Computed values

r2SCAN+rVV10//rev-vdW-DF2 gives Si$_2$H$_6$* → SiH$_3$SiH$_2$* + H* on acac-precovered Ru(0001) (1.9 acac/nm²) (1.59 nm² cell, acac: acetylacetonate) (remark: the same calculation in rev-vdW-DF2 missed its lab check on clean surfaces' barriers) an energy of the transition state relative to the gas-phase reactant of -5.36 eV.